zinc blende AlAs (space group #216), Co interstitial by hybrid DFT (HSE06) → nearest-neighbor Co-Al distance (charge state +1) 2.54 Å, nearest-neighbor Co-Al distance (charge state 0) 2.52 Å